DFT results

zinc-blende ZnS (F-43m) by HSE06 => computed widest DOS gap near the Fermi level E_F 3.278 eV, computed highest occupied to lowest unoccupied eigenvalue gap 3.278 eV [experiment: band gap 3.6 eV (sphalerite, at Γ)]
Ga3In3P4As2 (Pmm2, orthorhombic), neutral P antisite on the In site (next to 2 As and 2 P), 24-site supercell by TASK => computed widest DOS gap near the Fermi level E_F 0.726 eV, computed highest occupied to lowest unoccupied eigenvalue gap 0.726 eV
Ag5LaF8 (I-4m2, tetragonal) by HSE06 => computed widest DOS gap near the Fermi level E_F 2.794 eV, computed highest occupied to lowest unoccupied eigenvalue gap 2.794 eV
Ba3W2O9 (R-3c), Lu substituting for Ba, 1 in 6 by SOGGA => computed widest DOS gap near the Fermi level E_F 3.369 eV, computed highest occupied to lowest unoccupied eigenvalue gap 0.220 eV